DFT results

Q: What does r2SCAN+rVV10 give for an adatom of Hf on free-standing monolayer 2H-MoS2 (remark: the same atoms are lower as another defect; not checked against measurements)?
A: The neutral formation energy referenced to hcp Hf is 3.63 eV.